Simulation summary

cubic Cs2TeBr6(111) on cubic GaAs(111)B by r²SCAN+rVV10 with HSE06 band edges → Ev(Cs2TeBr6) - Ev(GaAs) -1.00 eV, Ec(Cs2TeBr6) - Ec(GaAs) 0.127 eV
P63/m Si3N4(10-10) on F-43m GaAs(110) by r²SCAN+rVV10 with HSE06 band edges → Ev(Si3N4) - Ev(GaAs) -1.22 eV, Ec(Si3N4) - Ec(GaAs) 3.26 eV
I41/amd SrCu2O2(100) on P21/c TaON(100) by r²SCAN+rVV10 with HSE06 band edges → Ev(SrCu2O2) - Ev(TaON) 1.85 eV, Ec(SrCu2O2) - Ec(TaON) 1.87 eV
cubic BeSe(110) on cubic ZrO2(110) by r²SCAN+rVV10 with HSE06 band edges → Ev(BeSe) - Ev(ZrO2) 3.24 eV, Ec(BeSe) - Ec(ZrO2) 1.59 eV